First-principles data

Calculations on monoclinic MgZrTa$_{2}$O$_{8}$ [P2] with DFT-PBEsol yield an average Zr-site bond length (6 nearest neighbors) of 2.093 angstrom.

Calculations on HfZrN2 [C2/m] with DFT-r2SCAN yield an average Zr-site bond length (6 nearest neighbors) of 2.301 angstrom.

Calculations on monoclinic ZrNb$_{3}$C$_{2}$N$_{2}$ [Pm] with DFT-r2SCAN yield an average Zr-site bond length (6 nearest neighbors) of 2.317 angstrom.

Calculations on monoclinic CrZrCN [Cm] with DFT-PBEsol yield an average Zr-site bond length (6 nearest neighbors) of 2.247 angstrom.

With PBE+D3(BJ), we obtain for Zr3S2Se4 [C2/m] an average Zr-site bond length (6 nearest neighbors) of 2.642 angstrom.

With PBE+D3(BJ), we obtain for monoclinic ZrPtS$_{2}$Se$_{2}$ [C2/m] an average Zr-site bond length (6 nearest neighbors) of 2.599 angstrom.

With DFT-PBEsol, we obtain for Zr2HfGeSi2N8 [Cm] an average Zr-site bond length (6 nearest neighbors) of 2.195 angstrom.

With rev-vdW-DF2, we obtain for monoclinic ZrPtSSe$_{3}$ [Pm] an average Zr-site bond length (6 nearest neighbors) of 2.664 angstrom.

With rVV10, we obtain for monoclinic ZrPdS$_{4}$ [P2/m] an average Zr-site bond length (6 nearest neighbors) of 2.583 angstrom.

Calculations on Hf2ZrGeO8 [Cm] with DFT-r2SCAN yield an average Zr-site bond length (6 nearest neighbors) of 2.119 angstrom.